First-principles data

With DFT-r2SCAN, we obtain for TiW5Re4 (R-3m, #166) a formation energy from the elements of -0.1 eV per atom.